Computed values

According to HSE06, orthorhombic LiMgInS3 (Imm2, orthorhombic) has a computed smallest direct gap of 2.67 eV.